Calculated properties

r²SCAN gives As1 K2 Li1 O4 (space group #4) a calculated Eg^dir of 4.69 eV. r²SCAN gives the (112) face of Mo1 Ta1 (space group #74) an electron work function of 4.7 eV. r²SCAN gives the (010) face of In1 Mg1 Na1 Pb1 Se4 (space group #74) a surface energy σ of 0.3 J m-2. r²SCAN gives Bi2 Mg1 O1 (space group #53) a volumetric mass density of 8.58 g/cm^3, an energy above the convex hull of competing phases of 218 meV per atom, a cohesive energy Ec of 3.55 eV per atom and a density of states at the Fermi level of 0.11 per eV per atom. r²SCAN predicts that Mg1 Pd5 S1 (space group #123) has a calculated energy band gap of 0.0 eV. an optimally tuned hybrid (PBE-based, with a spin-orbit correction) gives As4 Ga2 Mg1 Sn1 (space group #82) a calculated Eg,dir − Eg,fund (OT hybrid functional) of 0.00 eV. perturbation theory (r2SCAN) gives Bi4 Pb7 Te13 (space group #2) (temperature: 600, bands: hse06, carriers: electrons, doping: 19) an ε_inf specified in the AMSET settings of 23.1. PBEsol predicts that Os4 Sc1 Zr3 (space group #229) has a net spin moment of 0.0 μB/atom.